Relaxed structures from a DFT study of Te on As's site at the Ga core of the perfect 60° dislocation in GaAs (F-43m)

They can include metastable forms and reference structures, such as a clean host or a free molecule. Learned potentials proposed many of the starting structures, and made any amorphous part.

The defect in the dipole's cell (As287Ga288Te, charge +1), relaxed in r2SCAN:
576
Lattice="18.9511 -19.7375 -0.8986 22.6495 19.7375 0.508 0 0 16.0337" pbc="T T T"
As 24.816 -0.43 -0.228
As 23.012 -3.709 0.012
Ga 18.335 -2.882 -0.002
Ga 25.313 -2.865 0.016
Ga 23.179 -6.172 0.142
As 16.101 -3.757 0.087
As 20.652 -16.855 0.212
Ga 23.033 -16.024 0.208
As 23.193 -13.557 0.237
As 25.606 -10.276 0.232
Ga 20.93 -9.452 0.224
As 20.875 -6.992 0.164
As 27.953 -6.922 0.208
Ga 16.269 -6.196 0.224
As 30.302 -3.436 0.206
Ga 16.128 -16.028 0.272
As 16.278 -13.576 0.329
Ga 25.556 -12.769 0.253
Ga 18.584 -12.738 0.267
As 18.626 -10.284 0.268
Ga 27.951 -9.447 0.273
Ga 30.293 -6.007 0.291
Ga 14.071 -9.479 0.388
As 14.013 -7.058 0.392
Ga 11.647 -3.02 0.42
As 11.14 -0.645 0.389
As 11.786 -10.287 0.513
Ga 9.476 -6.37 0.623
As 7.163 -7.048 0.728
As 9.473 -3.988 0.748
Ga 32.747 -2.659 0.665
As 40.441 -0.429 0.667
Ga 35.92 0.459 0.715
As 33.484 -0.28 0.751
As 36.46 2.878 0.841
Ga 5.178 -2.855 0.879
Ga 32.134 3.977 1.01
Ga 34.445 7.047 0.963
As 5.715 -0.44 1.076
Ga 8.141 0.328 1.07
Ga 1.216 0.448 1.051
As 8.824 2.741 1.14
As 29.899 3.117 1.145
As 32.131 6.363 1.061
Ga 27.559 7.08 1.243
Ga 29.814 10.283 1.166
Ga 11.357 3.44 1.265
As 11.313 5.993 1.251
Ga 13.649 6.906 1.328
As 13.654 9.43 1.279
As 27.522 9.499 1.259
Ga 25.337 13.59 1.343
Ga 25.439 3.748 1.414
As 18.404 6.146 1.408
As 25.311 6.192 1.354
Ga 20.709 6.977 1.404
As 20.67 9.44 1.378
Ga 16.004 10.234 1.359
Ga 22.974 10.28 1.352
As 16.073 12.727 1.38
As 23.031 12.737 1.383
Ga 18.438 13.541 1.394
As 25.51 16.041 1.423
As 14.445 -0.548 1.543
As 16.25 2.829 1.462
As 23.206 2.862 1.504
Ga 18.551 3.68 1.491
As 18.666 16.009 1.501
Ga 21.041 16.871 1.482
As 21.359 -0.442 1.749
Ga 16.673 0.381 1.667
Ga 23.611 0.424 1.733
As 28.268 -0.349 1.776
As 19.518 -3.719 2.025
Ga 21.791 -2.882 1.986
As 26.591 -3.657 2.066
Ga 14.934 -2.932 2.073
Ga 28.921 -2.76 2.143
Ga 30.256 0.918 2.08
Ga 19.545 -16.018 2.224
Ga 22.043 -12.733 2.242
As 22.094 -10.268 2.23
Ga 24.423 -9.455 2.226
As 17.422 -7.014 2.229
As 24.387 -6.978 2.162
Ga 19.699 -6.172 2.16
Ga 26.71 -6.138 2.19
As 17.205 -16.876 2.262
As 19.713 -13.561 2.264
Ga 15.184 -12.725 2.348
As 29.115 -10.324 2.296
Ga 17.486 -9.459 2.277
As 31.468 -6.897 2.318
As 15.201 -10.293 2.377
Ga 12.872 -6.265 2.414
As 12.751 -3.853 2.403
Ga 10.64 -9.519 2.54
Ga 33.837 -6.133 2.463
As 34.014 -3.641 2.535
As 10.615 -7.122 2.6
Ga 36.456 -2.844 2.582
As 36.978 -0.423 2.696
Ga 39.369 0.431 2.681
Ga 6.076 -6.206 2.756
Ga 8.465 -3.096 2.794
Ga 32.556 0.759 2.81
As 6.162 -3.776 2.858
Ga 35.463 3.799 2.868
As 35.541 6.218 2.946
As 2.281 -0.413 3.05
As 33.169 3.104 2.987
As 9.053 -0.729 3.097
Ga 4.66 0.438 3.079
As 5.21 2.865 3.109
Ga 7.657 3.617 3.139
Ga 30.995 7.121 3.089
As 30.965 9.521 3.147
Ga 28.756 3.912 3.167
As 7.76 6.11 3.163
As 28.717 6.317 3.228
Ga 10.139 6.881 3.234
As 12.666 2.699 3.307
As 24.112 9.458 3.349
Ga 12.483 10.303 3.263
Ga 26.393 10.308 3.28
As 26.427 12.743 3.33
Ga 13.146 0.228 3.425
As 26.593 2.92 3.423
Ga 14.986 3.627 3.423
As 14.877 6.114 3.356
As 21.88 6.16 3.413
Ga 17.205 6.952 3.401
Ga 24.158 7.009 3.362
As 17.183 9.429 3.371
Ga 19.51 10.257 3.383
As 19.574 12.725 3.403
Ga 21.907 13.562 3.397
Ga 24.451 16.893 3.446
As 19.763 2.855 3.52
Ga 22.034 3.703 3.492
As 22.118 16.02 3.475
As 17.896 -0.449 3.719
Ga 20.154 0.409 3.712
Ga 27.033 0.505 3.726
As 24.817 -0.431 3.779
As 23.01 -3.71 4.021
Ga 18.335 -2.882 4.007
Ga 25.309 -2.867 4.025
As 16.1 -3.756 4.095
As 20.65 -16.857 4.22
Ga 23.031 -16.024 4.216
As 23.192 -13.558 4.246
As 25.607 -10.276 4.24
Ga 20.929 -9.453 4.232
As 20.874 -6.993 4.172
As 27.954 -6.921 4.217
Ga 16.269 -6.195 4.233
Ga 23.178 -6.172 4.15
As 30.33 -3.432 4.202
Ga 16.127 -16.03 4.28
As 16.278 -13.578 4.337
Ga 25.556 -12.768 4.261
Ga 18.583 -12.739 4.276
As 18.625 -10.285 4.276
Ga 27.951 -9.443 4.281
Ga 30.29 -5.991 4.288
Ga 14.071 -9.478 4.396
As 14.013 -7.057 4.401
Ga 11.647 -3.02 4.428
As 11.14 -0.645 4.398
As 11.787 -10.285 4.522
Ga 32.868 -2.729 4.524
Ga 9.476 -6.37 4.632
As 7.163 -7.048 4.736
As 40.434 -0.434 4.675
Ga 35.913 0.456 4.71
As 9.474 -3.988 4.756
As 33.501 -0.309 4.751
As 36.462 2.874 4.849
Ga 5.178 -2.856 4.888
Ga 32.133 3.983 5.023
Ga 34.445 7.049 4.972
As 5.716 -0.44 5.084
Ga 8.141 0.329 5.078
Ga 1.209 0.446 5.059
As 8.825 2.742 5.148
As 32.13 6.368 5.072
As 29.9 3.117 5.153
Ga 27.559 7.08 5.25
Ga 29.814 10.284 5.174
Ga 11.357 3.443 5.273
As 11.315 5.997 5.259
Ga 13.649 6.914 5.336
As 13.656 9.439 5.286
As 27.522 9.499 5.267
Ga 25.439 3.748 5.42
As 18.404 6.146 5.418
As 25.311 6.192 5.362
Ga 20.709 6.979 5.412
As 20.669 9.442 5.387
Ga 15.998 10.264 5.358
Ga 22.973 10.28 5.362
As 23.029 12.737 5.393
As 16.063 12.758 5.364
Ga 18.424 13.556 5.407
Ga 25.335 13.59 5.351
As 25.512 16.04 5.434
As 16.25 2.83 5.47
As 23.206 2.862 5.511
Ga 18.552 3.68 5.5
As 18.624 16.021 5.471
Ga 21.004 16.869 5.478
As 14.445 -0.548 5.551
Ga 16.673 0.381 5.676
Ga 23.611 0.424 5.739
As 21.359 -0.442 5.757
As 28.268 -0.351 5.78
As 19.517 -3.719 6.033
Ga 21.789 -2.882 5.994
As 26.597 -3.655 6.071
Ga 14.934 -2.932 6.082
Ga 28.936 -2.763 6.128
Ga 30.263 0.91 6.074
Ga 19.543 -16.019 6.232
As 22.094 -10.269 6.238
Ga 24.423 -9.455 6.234
As 17.422 -7.015 6.237
As 24.386 -6.978 6.17
Ga 19.698 -6.173 6.168
Ga 26.709 -6.136 6.194
As 17.205 -16.879 6.269
As 19.713 -13.562 6.272
Ga 22.043 -12.734 6.25
As 29.117 -10.321 6.302
Ga 17.486 -9.459 6.286
As 31.473 -6.888 6.316
Ga 15.184 -12.726 6.355
As 15.201 -10.293 6.385
Ga 12.873 -6.264 6.423
As 12.751 -3.853 6.412
Ga 10.64 -9.518 6.549
Ga 33.849 -6.123 6.462
As 34.018 -3.637 6.515
As 10.615 -7.121 6.609
Ga 36.455 -2.856 6.58
As 36.975 -0.428 6.696
Ga 39.36 0.427 6.687
Ga 6.077 -6.207 6.764
Ga 8.467 -3.096 6.802
Ga 32.564 0.741 6.797
As 6.165 -3.777 6.866
Ga 35.462 3.797 6.872
As 33.171 3.094 6.991
As 35.541 6.217 6.953
As 9.054 -0.729 7.105
As 2.277 -0.413 7.056
Ga 4.658 0.438 7.086
As 5.209 2.865 7.117
Ga 7.657 3.618 7.147
Ga 30.993 7.125 7.098
Ga 28.754 3.913 7.171
As 7.761 6.111 7.171
As 28.716 6.318 7.236
Ga 10.139 6.884 7.242
As 30.964 9.524 7.156
As 12.667 2.7 7.315
Ga 12.483 10.314 7.267
Ga 26.394 10.308 7.288
As 26.427 12.742 7.338
Ga 13.145 0.229 7.433
As 26.593 2.921 7.429
Ga 14.986 3.629 7.431
As 14.877 6.117 7.363
As 21.881 6.16 7.421
Ga 17.203 6.96 7.406
Ga 24.158 7.009 7.37
As 17.178 9.441 7.37
As 24.112 9.457 7.357
Ga 19.507 10.262 7.389
As 19.571 12.729 7.408
Ga 21.902 13.565 7.405
As 19.763 2.854 7.528
Ga 22.035 3.704 7.5
As 22.101 16.023 7.471
Ga 24.439 16.892 7.45
As 17.896 -0.449 7.727
Ga 20.154 0.408 7.72
Ga 27.03 0.506 7.726
As 24.815 -0.43 7.786
As 23.009 -3.71 8.027
Ga 18.335 -2.882 8.016
Ga 25.308 -2.867 8.026
As 16.1 -3.757 8.104
As 20.65 -16.857 8.228
Ga 23.031 -16.024 8.224
As 25.607 -10.276 8.248
Ga 20.929 -9.453 8.24
As 20.873 -6.993 8.18
As 27.954 -6.921 8.221
Ga 16.269 -6.196 8.241
Ga 23.178 -6.173 8.157
As 30.331 -3.431 8.2
Ga 16.127 -16.03 8.285
As 16.278 -13.578 8.345
As 23.192 -13.558 8.254
Ga 25.556 -12.768 8.269
Ga 18.583 -12.739 8.283
As 18.625 -10.285 8.285
Ga 27.951 -9.443 8.286
Ga 30.289 -5.99 8.282
Ga 14.071 -9.478 8.404
As 14.013 -7.058 8.409
Ga 11.648 -3.019 8.437
As 11.14 -0.645 8.407
As 11.787 -10.285 8.53
Ga 32.868 -2.729 8.493
Ga 9.476 -6.369 8.64
As 7.163 -7.047 8.745
As 40.433 -0.433 8.681
Ga 35.914 0.455 8.705
As 9.474 -3.988 8.765
As 33.502 -0.311 8.754
Ga 5.179 -2.856 8.894
As 36.463 2.874 8.855
Ga 32.134 3.984 9.022
Ga 34.445 7.049 8.978
As 5.716 -0.44 9.091
Ga 8.142 0.329 9.086
Ga 1.208 0.446 9.066
As 32.13 6.369 9.078
As 8.825 2.742 9.156
As 29.898 3.125 9.159
Ga 29.814 10.284 9.183
Ga 11.357 3.444 9.281
As 11.315 5.997 9.267
Ga 13.649 6.914 9.343
Ga 27.559 7.08 9.258
As 13.656 9.439 9.29
As 27.522 9.499 9.276
Ga 25.439 3.748 9.427
As 18.405 6.146 9.421
As 25.311 6.192 9.37
Ga 20.709 6.979 9.42
As 20.669 9.442 9.392
Ga 15.998 10.265 9.364
Ga 22.973 10.28 9.368
As 23.029 12.737 9.397
As 16.063 12.758 9.369
Ga 18.423 13.557 9.414
Ga 25.335 13.589 9.358
As 25.512 16.04 9.435
As 16.25 2.83 9.478
As 23.206 2.862 9.52
Ga 18.552 3.68 9.506
As 18.624 16.022 9.478
Ga 21.003 16.869 9.484
As 14.445 -0.548 9.559
Ga 16.673 0.381 9.684
Ga 23.611 0.424 9.746
As 21.359 -0.442 9.765
As 28.263 -0.345 9.782
As 19.518 -3.719 10.042
Ga 21.791 -2.882 10.002
As 26.589 -3.657 10.074
Ga 14.934 -2.932 10.09
Ga 28.918 -2.758 10.109
Ga 30.258 0.916 10.065
Ga 19.545 -16.018 10.24
As 22.094 -10.268 10.246
Ga 24.423 -9.455 10.241
As 17.422 -7.014 10.246
As 24.386 -6.979 10.178
Ga 19.699 -6.172 10.177
Ga 26.709 -6.138 10.198
As 17.205 -16.876 10.276
As 19.713 -13.561 10.28
Ga 22.043 -12.733 10.258
As 29.115 -10.324 10.309
Ga 17.486 -9.459 10.294
As 31.468 -6.896 10.315
Ga 15.184 -12.725 10.363
As 15.202 -10.293 10.393
Ga 12.872 -6.265 10.431
As 12.751 -3.853 10.42
Ga 33.837 -6.132 10.46
As 34.016 -3.64 10.496
Ga 10.641 -9.518 10.558
As 10.615 -7.122 10.617
Ga 36.457 -2.843 10.58
As 36.978 -0.423 10.697
Ga 39.369 0.431 10.694
Ga 6.076 -6.206 10.773
Ga 8.465 -3.096 10.811
Ga 32.559 0.757 10.786
As 6.162 -3.776 10.874
Ga 35.463 3.799 10.876
As 33.17 3.102 10.995
As 35.541 6.218 10.961
As 9.053 -0.729 11.113
As 2.281 -0.412 11.063
Ga 4.66 0.438 11.094
As 5.21 2.865 11.124
Ga 30.995 7.122 11.107
Ga 7.657 3.617 11.155
Ga 28.753 3.915 11.181
As 7.761 6.11 11.179
As 28.716 6.319 11.245
As 30.965 9.521 11.165
As 12.666 2.699 11.323
Ga 10.139 6.881 11.25
Ga 12.483 10.304 11.272
Ga 26.393 10.308 11.297
As 26.427 12.743 11.346
Ga 13.145 0.228 11.441
As 26.593 2.922 11.438
Ga 14.986 3.627 11.439
As 14.877 6.115 11.37
As 21.881 6.16 11.428
Ga 17.206 6.952 11.411
Ga 24.158 7.009 11.379
As 17.184 9.429 11.368
As 24.112 9.457 11.365
Ga 19.51 10.258 11.397
As 19.574 12.727 11.413
Ga 21.907 13.563 11.412
As 19.763 2.855 11.536
Ga 22.035 3.703 11.509
As 22.117 16.021 11.468
Ga 24.451 16.893 11.455
As 17.897 -0.449 11.736
Ga 20.154 0.409 11.729
Ga 27.029 0.508 11.733
As 24.815 -0.43 11.794
As 23.012 -3.709 12.037
Ga 18.335 -2.882 12.024
Ga 25.312 -2.865 12.037
As 16.101 -3.757 12.112
As 20.653 -16.855 12.236
Ga 23.033 -16.024 12.233
Ga 20.93 -9.453 12.248
As 20.875 -6.993 12.189
As 27.95 -6.923 12.231
Ga 16.269 -6.196 12.25
Ga 23.179 -6.172 12.166
As 30.287 -3.437 12.196
Ga 16.127 -16.029 12.292
As 23.193 -13.557 12.262
Ga 25.556 -12.769 12.277
Ga 18.584 -12.738 12.292
As 18.625 -10.284 12.293
As 25.606 -10.277 12.256
Ga 27.95 -9.448 12.294
Ga 30.289 -6.009 12.282
Ga 32.75 -2.65 12.349
As 16.277 -13.577 12.353
Ga 14.071 -9.479 12.413
As 14.013 -7.058 12.418
Ga 11.647 -3.02 12.445
As 11.14 -0.645 12.415
As 11.787 -10.286 12.539
Ga 9.476 -6.37 12.649
As 40.442 -0.428 12.689
Ga 35.916 0.454 12.701
As 7.163 -7.048 12.753
As 9.473 -3.988 12.773
As 33.483 -0.293 12.754
Ga 5.178 -2.855 12.903
As 36.458 2.874 12.862
Ga 32.136 3.979 13.035
Ga 34.446 7.048 12.987
As 5.716 -0.44 13.1
Ga 8.141 0.328 13.095
Ga 1.216 0.448 13.073
As 32.132 6.365 13.088
As 8.825 2.741 13.164
As 29.897 3.128 13.169
Ga 29.814 10.284 13.191
Ga 11.357 3.441 13.29
As 11.313 5.994 13.275
Ga 27.559 7.08 13.267
As 13.654 9.431 13.298
As 27.522 9.499 13.285
As 16.078 12.727 13.349
Ga 25.439 3.748 13.437
As 18.404 6.146 13.431
As 25.311 6.191 13.379
Ga 13.649 6.907 13.351
Ga 20.709 6.977 13.428
As 20.67 9.44 13.401
Ga 16.005 10.234 13.363
Ga 22.974 10.28 13.377
As 23.031 12.737 13.406
Ga 18.44 13.543 13.428
Ga 25.336 13.59 13.367
As 25.51 16.041 13.446
As 16.25 2.829 13.486
As 23.206 2.862 13.529
Ga 18.551 3.68 13.516
As 18.663 16.014 13.453
Ga 21.04 16.871 13.481
As 14.445 -0.549 13.568
Ga 16.673 0.381 13.692
As 21.36 -0.442 13.774
As 28.26 -0.341 13.796
Ga 23.612 0.424 13.756
Ga 21.791 -2.882 14.011
As 19.519 -3.719 14.05
As 26.598 -3.655 14.089
Ga 14.933 -2.932 14.098
Ga 28.926 -2.743 14.145
Ga 30.248 0.924 14.084
Ga 19.551 -16.012 14.249
As 24.388 -6.977 14.187
Ga 19.699 -6.172 14.185
Ga 26.712 -6.136 14.212
As 17.212 -16.862 14.286
As 19.715 -13.557 14.289
Ga 22.046 -12.731 14.267
As 22.096 -10.267 14.255
As 29.105 -10.335 14.32
Ga 17.486 -9.459 14.302
Ga 24.425 -9.454 14.251
As 17.422 -7.015 14.254
As 31.435 -6.925 14.334
Ga 15.183 -12.726 14.372
As 15.201 -10.294 14.402
Ga 12.872 -6.265 14.44
As 12.751 -3.853 14.428
Ga 33.834 -6.352 14.473
Te 34.024 -3.638 14.534
Ga 10.64 -9.519 14.566
As 10.615 -7.122 14.625
Ga 36.712 -2.789 14.605
As 36.996 -0.365 14.713
Ga 39.391 0.451 14.704
Ga 6.076 -6.206 14.782
Ga 8.465 -3.096 14.819
Ga 32.541 0.742 14.813
As 6.162 -3.776 14.883
Ga 35.461 3.794 14.888
As 33.17 3.089 15.007
As 35.54 6.214 14.97
As 9.053 -0.73 15.122
As 2.28 -0.412 15.073
Ga 4.66 0.437 15.103
As 5.209 2.864 15.133
Ga 30.995 7.122 15.115
Ga 7.656 3.615 15.164
Ga 28.754 3.914 15.194
As 7.758 6.106 15.188
As 30.965 9.521 15.173
As 12.666 2.698 15.332
As 28.716 6.319 15.255
Ga 10.136 6.873 15.259
Ga 12.472 10.276 15.285
Ga 26.394 10.308 15.305
Ga 13.146 0.227 15.45
As 26.593 2.921 15.449
Ga 14.986 3.626 15.448
As 14.877 6.114 15.38
As 21.88 6.159 15.438
Ga 17.205 6.953 15.423
Ga 24.158 7.008 15.387
As 17.18 9.433 15.387
As 24.112 9.457 15.374
Ga 19.51 10.25 15.406
As 19.583 12.72 15.425
As 26.427 12.743 15.355
Ga 21.913 13.565 15.421
As 19.763 2.855 15.545
Ga 22.034 3.703 15.518
As 22.11 16.024 15.488
Ga 24.448 16.893 15.467
As 17.897 -0.449 15.744
Ga 20.154 0.409 15.737
Ga 27.031 0.508 15.754
